Simulation summary

Zn<sub>5</sub>Au<sub>7</sub>La (space group C2), In<sub>Au</sub> (next to 9 Au, 1 La and 4 Zn), site fraction 1/14; r2SCAN; electronic DOS in a window of about ±0.4 eV centered on the Fermi energy: 0.347 states/eV per atom
In<sub>2</sub>Mg<sub>2</sub>Sr<sub>2</sub>Ba (space group R-3m); PBEsol; lowest Γ-point phonon frequency excluding acoustic modes (imaginary reported as negative): 46.20 1/cm
Mg2IrSi2 (space group P4/mbm), neutral Ir vacancy, 40-atom cell; LDA; electronic DOS in a window of about ±0.4 eV centered on the Fermi energy: 0.212 states/eV per atom
ZnMgCaBa (space group F-43m), Mg<sub>Ca</sub>[0], 32 atoms/cell; optB88-vdW; electronic DOS in a window of about ±0.4 eV centered on the Fermi energy: 0.825 states/eV per atom
NbTaHf (space group P3m1), Ti<sub>Nb</sub>, site fraction 1/9; r2SCAN+D3(BJ)-ATM+SOC (remark: doubtful: it includes the strain energy of another functional's geometry); substitutional energy: 0.1 eV
Al<sub>12</sub>NbZr<sub>3</sub> (space group P4mm), Sn<sub>Al</sub> (site 2 of 8), site fraction 1/24; r2SCAN; unit-cell parameter a: 3.996 Å; lattice constant c: 17.12 Å; average distance from the dopant site to its 12 nearest neighbors: 2.906 Å; volume change per atom: 1.504 %
CaSr<sub>3</sub>F<sub>8</sub> (space group I4/mmm), F<sub>i</sub>[0], 48-atom supercell, referenced to the pure elements; SevenNet-0 (machine-learned potential); E<sub>form</sub>: -0.7 eV
CuGeAsS (space group R3m); SevenNet-0 (machine-learned potential); arithmetic mean of the Voigt and Reuss shear moduli: 17.62 GPa; Young's modulus (Voigt–Reuss–Hill average): 47.91 GPa; single-crystal elastic constant C11: 84.61 GPa; single-crystal elastic constant C12: 52.26 GPa; single-crystal elastic constant C13: 35.10 GPa; single-crystal elastic constant C33: 99.12 GPa